1. SnGe in P3m1: GFN1-xTB (tight binding) average volume per atom 28.3 A^3/atom
2. Ga$_{3}$Al$_{2}$AsBi$_{4}$ in Imm2: PET-OMat-S (machine-learned potential) (remark: without LO-TO splitting) top zone-centre optical mode 294 cm⁻¹
3. SrCa$_{2}$N$_{2}$ in P-3m1: EV93 computed band gap 1.96 eV
4. TiSi$_{2}$C$_{3}$ in Imm2: LAK (remark: doubtful: it includes the strain energy of another functional's geometry) ΔE$_{f}$ -0.18 eV/atom
5. YFe2Ga2C in P4/mmm: HSE06 average volume per atom 13.3 A^3/atom
6. CsMgRhCl$_{6}$ in P312: PBEsol ΔE$_{f}$ -1.44 eV/atom
7. CdCu$_{2}$SiSe$_{4}$ in I-42m: MACE-MPA-0 (machine-learned potential) (remark: without LO-TO splitting) top zone-centre optical mode 367 cm⁻¹
8. InGa$_{2}$N$_{3}$ in I-4m2: GLLB-SC computed minimum direct energy gap 1.531 eV
9. ordered Ge$_{0.5}$Si$_{0.5}$C in R3m, uniaxial strain ∥ [0001]: +1%: r²SCAN cell parameter a 3.151 Å, unit cell dimension c 16.33 Å, mass per unit volume 4.424 g/cm³, average nearest-neighbor distance 1.778 Å, distance from germanium to the closest atom in its first coordination shell 1.970 Å, maximum first-shell bond length around germanium 1.970 Å
10. MgRh$_{2}$ in Fd-3m: PET-OMat-S (machine-learned potential) ΔE$_{f}$ -0.26 eV/atom
11. Ti$_{2}$VSi$_{2}$ in P4/mbm, [110] axis strained by +1%, remaining dimensions unchanged: HISS computed band gap 0.00 eV
12. Sc$_{2}$Se$_{3}$ (scandium(III) selenide) in P2$_{1}$/m: LDA transverse acoustic velocity v$_{T}$ in polycrystalline form 2.409 km/s, elastic Debye temperature θ$_{D}$ 281.1 K